DFT results

1. zinc-blende GeSi, Hf interstitial migration, an ordered alloy, path: the lowest for long-range travel, charge 0: HSE (remark: a change of spin could lower the barrier; not checked against measurements) migration energy ΔE_m 1.91 eV, volume of migration, defined as +∂E_m/∂p 13.1 Å3, rate of change of the diffusion barrier with equibiaxial tensile strain in the (001) plane, lowest value over orientations -107 meV/%, strain derivative of the migration barrier for biaxial strain in the (001) plane (tensile positive), maximum over orientations -56 meV/%, lowest (signed) strain coefficient of the migration energy among orientations, under uniaxial tension along [110] -111 meV/%, maximum strain derivative of the migration barrier over orientations, uniaxial stress along [110] (tensile strain positive) 8 meV/%
2. α-AlF3 in R-3c, interstitial W: r²SCAN (remark: the spin is unsure; a lower state may be missing) no. of unpaired electrons for defect charge +5 1, no. of unpaired electrons for defect charge +4 2, no. of unpaired electrons for defect charge +3 3, no. of unpaired electrons for defect charge +2 2, no. of unpaired electrons for defect charge +1 1, no. of unpaired electrons for defect charge 0 2
3. C in Fd-3m, [100] compression with full transverse and shear relaxation: r²SCAN compressive true stress σ_true at 12% compressive strain 136.8 GPa, compressive true stress σ_true at 14% compressive strain 159.2 GPa, compressive true stress σ_true at 16% compressive strain 179.4 GPa, compressive true stress σ_true at 18% compressive strain 195.7 GPa, compressive true stress σ_true at 20% compressive strain 209.3 GPa, compressive true stress σ_true at 22% compressive strain 220.3 GPa
4. SF6 adsorbed on bare rutile TiO2(110), coverage 0.87 per nm², intact: r2SCAN+rVV10 surface deformation energy 0.02 eV, E(adsorbate in adsorbed geometry) − E(relaxed free adsorbate) 0.04 eV, adsorbate-surface interaction energy relative to the deformed fragments -0.55 eV, dispersion component of the adsorption energy from the nonlocal correlation functional -0.30 eV
5. Sb_3/W2N(001), tetragonal β-Mo2N prototype, unterminated, no reaction with the surface: r2SCAN+rVV10 (remark: this method missed its lab check; the slab's magnetism may be an artefact; the surface is metastable, as it has a lower form) energy of the heaped or upright form less the flat-lying form 3.27 eV
6. amorphous InGaZnO4, O atom (bonded to 3 In and 1 Zn; to 2 In and 2 Zn without the defect; 2.92 Å from the defect) at an O vacancy holding one H (charge -1; as H on metal; the missing O was bonded to 2 In, 1 Ga and 1 Zn; nearest metals In at 1.6 Å, In at 2.0 Å, Zn at 2.2 Å, Ga at 3.3 Å and Ga at 3.4 Å): LAK on r2SCAN geometries (remark: such values missed their lab check; a learned potential made the glass; metals trap two of the electrons, and in HSE06 such forms are almost never as stable as charge +1) C_Q (e²qQ/h) of ¹⁷O -2.24 MHz
7. bare (110) face of molybdenum, reaction AlMe2(OiPr) → AlMe(OiPr)* + Me* (AlMe2(OiPr) = isopropoxodimethylaluminium), 10 Pa gas pressure, 1.12 nm² cell: transition-state theory on rev-vdW-DF2//r2SCAN+rVV10 (remark: this method missed its lab check on sticking probabilities; a higher saddle may lie on the way) log10 of net reaction events per site per second at 150 °C, disregarding competing reactions 4.4, log10 of net reaction events per site per second at 250 °C, disregarding competing reactions 4.3, log10 of net reaction events per site per second at 350 °C, disregarding competing reactions 4.1, log10 of net reaction events per site per second at 450 °C, disregarding competing reactions 3.7
8. the reaction N2H4* → NH2NH* + H* on Rh(111) precovered with 4.0 NH per nm², 1.01 nm² cell: optB88-vdW//rev-vdW-DF2 (remark: not checked against measurements) reaction energy at infinite separation of the adsorbed species -0.08 eV